Computed values

compound & symmetry & case & functional & calculated band gap [eV] & observed \\
\hline
greenockite (CdS) & - & -1% equibiaxial strain in (10-10) & HSE06@PBE & 2.13 & unstrained CdS (P63mc): band gap 2.4 eV (295 K) \\
LaYO2Te & I4mm & -2.4% biaxial strain in the (001) plane & r2SCANh & 2.48 & - \\